According to r2SCAN with HSE06 band edges, the point defect Tm<sub>Ca</sub> in Au<sub>2</sub>CaO<sub>4</sub> [I4<sub>1</sub>/a, #88] (remark: further charges may be stable) has a unpaired electrons outside 4f shells (charge +1) of 0.00 and a unpaired electrons outside 4f shells (charge 0) of 1. At the HSE06 hybrid DFT level, Pr incorporated on the Cu sublattice in CuMgVO₄ [Cmcm] (remark: further charges may be stable; 4f levels left out) shows a transition level above valence band (+2/+1) of 0.65 eV, a transition level below conduction band (+2/+1) of 1.99 eV, a transition level above valence band (+1/0) of 1.39 eV and a transition level below conduction band (+1/0) of 1.25 eV.